Computed values

Formula & Symmetry & Functional & Result & lab value \\
\hline
CaCsH$_{3}$ & P6$_{3}$/mmc, no. 194 & DFT (r2SCAN) & density 2.43 g/cm³; energy above competing phases 104 meV/atom; cohesive energy 2.37 eV/atom & - \\
AgCs$_{2}$I$_{5}$ & Pm, no. 6 & r²SCAN+rVV10 & density 4.79 g/cm³; energy above competing phases 41 meV/atom; cohesive energy 2.46 eV/atom & - \\
BaHg3Te & P4/nmm & DFT (r2SCAN) & density 7.78 g/cm³; energy above competing phases 94 meV/atom; cohesive energy 1.89 eV/atom; states at Fermi level 0.03 per eV per atom & - \\
TlIrBaH$_{6}$ & F$\bar{4}$3m, no. 216 & DFT (r2SCAN) & density 6.85 g/cm³; energy above competing phases 24 meV/atom; cohesive energy 3.24 eV/atom & - \\
SrNaP & P$\bar{6}$2m, no. 189 & DFT (r2SCAN) & density 3.09 g/cm³; energy above competing phases -81 meV/atom; cohesive energy 3.07 eV/atom & - \\
BaS & P6$_{3}$/mmc, no. 194 & DFT (r2SCAN) & density 4.31 g/cm³; energy above competing phases 66 meV/atom; cohesive energy 4.86 eV/atom & BaS (Fm-3m): density 4.25 g/cm³, cohesive energy 918 kJ/mol (heats of formation) \\
NbBiSiO$_{6}$ & P312, no. 149 & r²SCAN+rVV10 & density 6.55 g/cm³; cohesive energy 5.95 eV/atom & - \\
YHO & P4/nmm, no. 129 & DFT (r2SCAN) & density 4.69 g/cm³; energy above competing phases 10 meV/atom; cohesive energy 5.59 eV/atom & - \\
Al$_{3}$Li$_{2}$NaF$_{12}$ & C2/c, no. 15 & r²SCAN+rVV10 & density 2.36 g/cm³; energy above competing phases 52 meV/atom; cohesive energy 5.08 eV/atom & - \\
MoTaIn$_{2}$S$_{4}$ & P$\bar{6}$m2, no. 187 & rev-vdW-DF2 & density 6.27 g/cm³; energy above competing phases 23 meV/atom; states at Fermi level 0.22 per eV per atom & - \\
AlBe$_{3}$Pd$_{2}$Ni$_{2}$ & P4/mmm, no. 123 & DFT (r2SCAN) & density 7.46 g/cm³; energy above competing phases 54 meV/atom; cohesive energy 4.61 eV/atom; states at Fermi level 0.37 per eV per atom & - \\
Sn$_{2}$AuCs$_{2}$ & C2/c, no. 15 & DFT (r2SCAN) & density 5.94 g/cm³; energy above competing phases 52 meV/atom; cohesive energy 2.63 eV/atom; states at Fermi level 0.29 per eV per atom & - \\